Calculated properties

intermetallic Ca₂PtAuAl₄ [Amm2] by DFT (r2SCAN) -> mean Bader basin volume V_Bader of Ca 14.0 Å3, mean Bader basin volume V_Bader of Pt 38.4 Å3, mean Bader basin volume V_Bader of Au 36.9 Å3, mean Bader basin volume V_Bader of Al 14.4 Å3
In3GaF6 [Fm-3m] by hybrid DFT (HSE06) -> computed lowest direct bandgap 2.93 eV, computed band gap in the presence of spin-orbit coupling 2.91 eV
zirconium tin antimonide Zr₄SnSb₇ [Pm] by DFT (r2SCAN) -> N(E_F) 0.27 per eV per atom
Fr₂SeO₃ [P3̄m1] by r2SCAN+rVV10 -> effective hole mass parallel to the ab plane 3.9 m₀, hole mass parallel to the c-axis 1.7 m₀
zinc cobalt chloride Zn₂CoCl₆ [C2/c] by r2SCAN+U+rVV10 shifted to the HSE06 gap -> direct absorption edge (α = 1 μm⁻¹) 4.74 eV, computed E_onset − E_g 0.00 eV, direct absorption edge (α = 10 μm⁻¹) 4.79 eV, optical absorption coefficient for vertical transitions at a wavelength of 589 nm 0.00 per μm, photovoltaic efficiency limit of a 0.5 μm film from direct optical transitions 0.0 %
potassium lithium cadmium sulfide KLiCdS₂ [C2/m] by r2SCAN+rVV10 -> Li–S nearest-neighbor distance 2.43 Å, Cd–S nearest-neighbor distance 2.51 Å, K–S nearest-neighbor distance 3.10 Å
Sc4ZrNi [P4/mmm] by DFT (r2SCAN) -> R(450 nm) 44 %, R(550 nm) 46 %, R(633 nm) 53 %, R(650 nm) 55 %
intermetallic Pd₃Cu₅Au₃ [Cm] by DFT (r2SCAN) -> C46 5.2 GPa
intermetallic MgZr₂Ir₂ [P4/mbm] by DFT (r2SCAN) -> interband ε_2 averaged over 800–2500 nm 29
B₆C [R3̄m] by GW (G0W0 from HSE06) -> computed lowest direct bandgap 0.36 eV, Z factor at the valence band edge 0.78, Z_CBM 0.78
pyrite-type osmium diselenide by DFT (r2SCAN) -> osmium 5d occupation number per atom 7.0, osmium 5d band centre (filled states only, Fermi level at zero) -1.88 eV, selenium 4p occupation number per atom 4.1, selenium 4p band centre (filled states only, Fermi level at zero) -4.31 eV
Al₃BC [P6₃/mmc] by hybrid DFT (HSE06) -> computed E_g 0.99 eV
intermetallic HfPd₂Zn₃ [P6/mmm] by DFT (r2SCAN) -> formation energy -0.48 eV per atom
intermetallic ZrRhAu₂ [P4/nmm] by DFT (r2SCAN) -> total DOS at the Fermi energy calculated with SOC 0.53 per eV per atom
Tb₅Ge₃C [P6₃/mcm] by DFT (r2SCAN) -> optical absorption per unit volume of a small spherical particle in water between 400 and 700 nm 15 μm²/μm³, optical absorption per unit volume of a small spherical particle in water between 700 and 1350 nm 6.4 μm²/μm³
silver iron iodide Ag₂FeI₄ [I4̄2m] by r2SCAN+U+rVV10 shifted to the HSE06 gap -> refractive index in the long-wavelength limit 2.09, high-frequency dielectric constant 4.39, refractive index at a wavelength of 589 nm 2.19, long-wavelength birefringence 0.003, birefringence Δn at 589 nm 0.008, reciprocal dispersive power 14
NaHg2GaF8 [P2/m] by DFT (r2SCAN) -> energy above the convex hull 42 meV per atom, atomisation energy per atom 3.24 eV per atom, ρ_calc 6.15 g cm⁻³, DFT+SOC formation energy -2.244 eV per atom
Gd2Mo3O12 [C2/c] by DFT (r2SCAN) -> C44 26.6 GPa, C55 30.0 GPa, C66 40.7 GPa, C15 -0.4 GPa, C25 -2.2 GPa, C35 8.0 GPa
strontium copper nitride SrCuN [Pnma] by DFT (r2SCAN) -> C11 114 GPa, C12 47.8 GPa, C13 57.0 GPa, C22 113 GPa, C23 57.2 GPa, C33 116 GPa
intermetallic Rh₆In₅Ga [Cmmm] by DFT (r2SCAN) -> N(E_F) 0.56 per eV per atom
thallium uranium tin telluride Tl₂USnTe₄ [P2/m], 119Sn nuclear gamma resonance (NGR) spectrum by r2SCAN+rVV10 -> isomer shift at Sn nuclei (CaSnO₃ or SnO₂ standard) 3.61 mm/s, nuclear quadrupole splitting of Sn -0.24 mm/s, EFG V_zz (Sn) 2.79 ×10²¹ V/m², η_Q(Sn) 0.51
intermetallic Sc₆MgCu₅ [Cmmm] by DFT (r2SCAN) -> mean Bader basin volume V_Bader of Sc 12.4 Å3, mean Bader basin volume V_Bader of Mg 8.8 Å3, mean Bader basin volume V_Bader of Cu 26.1 Å3
intermetallic LaPd₆In₆ [Immm] by DFT (r2SCAN) -> spectral width of the indefinite-permittivity range 0.00 eV, interband ε_2 averaged over 800–2500 nm 42
iron nickel germanide FeNi₃Ge [C2/c] by DFT (r2SCAN) -> Drude plasma energy ħΩ_p 4.67 eV, rms electron group velocity at E_F 4.48 ×10⁵ m/s, ρλ 12.9 ×10⁻¹⁶ Ω m², ħω_p,min 3.76 eV, maximum plasma energy ħω_p 5.40 eV, ρ_0λ along the best axis 10.2 ×10⁻¹⁶ Ω m²
Zn₃AsBr₃ [Pm] by hybrid DFT (HSE06) -> computed lowest direct bandgap 2.16 eV, computed band gap in the presence of spin-orbit coupling 2.15 eV
V₇(PO₄)₆ [P1̄] by r2SCAN+U -> ratio of bulk modulus to shear modulus 2.02, P-wave velocity V_P 7.56 km/s, sound velocity v_T (shear mode) 4.13 km/s, Debye-averaged speed of sound 4.60 km/s, Debye temperature θ_D 613 K, minimum lattice thermal conductivity 1.8 W/m·K
intermetallic La₄IrSn₈ [Pmm2], 193Ir nuclear gamma resonance (NGR) spectrum by DFT (r2SCAN) -> Ir Mössbauer shift δ (w.r.t. Ir metal) -0.35 mm/s
Mn₂O(PO₄) [Pnma] by r2SCAN+U -> average Bader charge of Mn 1.73 e, average Bader charge of P 3.89 e, average Bader charge of O -1.47 e
C3H5N3O5Sr [Ima2] by r2SCAN+rVV10 -> O–H nearest-neighbor distance 0.98 Å, N–H nearest-neighbor distance 1.02 Å, C–O nearest-neighbor distance 1.26 Å, C–N nearest-neighbor distance 1.33 Å, Sr–O nearest-neighbor distance 2.56 Å
potassium copper indium fluoride KCu₂InF₈ [I422] by r2SCAN+U -> formation energy -2.39 eV per atom
intermetallic HfNb₂Mo₃ [P4/mmm] by DFT (r2SCAN) -> mean Bader basin volume V_Bader of Hf 14.7 Å3, mean Bader basin volume V_Bader of Nb 15.2 Å3, mean Bader basin volume V_Bader of Mo 19.3 Å3
intermetallic SrIrGaSn [R3m] by DFT (r2SCAN) -> EFG V_zz (Sr) -4.09 ×10²¹ V/m², η_Q(Sr) 0.00, magnitude of C_Q(Sr) 30.1 MHz, highest Sr NQR frequency 5.02 MHz, EFG V_zz (Ga) 13.1 ×10²¹ V/m², η_Q(Ga) 0.00